Calculated properties

[PET-OMAD-S (machine-learned potential)] Cd₂MgS₃ (No. 156), +1.2% equibiaxial strain in (0001): E(ε) − E(0) = 1.990 meV/atom, half-trace of the in-plane stress tensor (compression negative) = 1.105 GPa
[PET-OMAD-S (machine-learned potential)] Ti₂Hf₂O (No. 123), +2% strain applied along the [110] axis: E(ε) − E(0) = 3.468 meV/atom, longitudinal stress in uniaxial tension (+) or compression (−) = 3.453 GPa
[PBEsol+D3] rocksalt sodium fluoride (No. 225), +3% equibiaxial strain in (111): E(ε) − E(0) = 5.843 meV/atom, half-trace of the in-plane stress tensor (compression negative) = 2.414 GPa
[PBEsol] Bi₂Ba₂O₂S₃ (No. 12), -2.25% equibiaxial strain in (100): E(ε) − E(0) = 6.075 meV/atom, half-trace of the in-plane stress tensor (compression negative) = -1.872 GPa
[PBEsol] ordered AlP₀.₆₂₅Sb₀.₃₇₅ (No. 6), ε_biax = +2.25% in the (010) plane, all other strains zero: E(ε) − E(0) = 12.04 meV/atom, half-trace of the in-plane stress tensor (compression negative) = 3.519 GPa
[rev-vdW-DF2] Nb₂TiBaO₈ (No. 164), -1.5% strain applied along the [11-20] axis: E(ε) − E(0) = 0.909 meV/atom, longitudinal stress in uniaxial tension (+) or compression (−) = -1.125 GPa
[PET-MAD-S 1.6+D3(BJ) (machine-learned potential)] Na₃H₂At (No. 139), ε_biax = +2% in the (001) plane, all other strains zero: E(ε) − E(0) = 2.452 meV/atom, half-trace of the in-plane stress tensor (compression negative) = 0.922 GPa
[PET-OMat-S (machine-learned potential)] ordered Sc₀.₂₅Ga₀.₂₅Al₀.₅N (No. 65), -1.2% strain applied along the [100] axis: E(ε) − E(0) = 1.524 meV/atom, longitudinal stress in uniaxial tension (+) or compression (−) = -4.311 GPa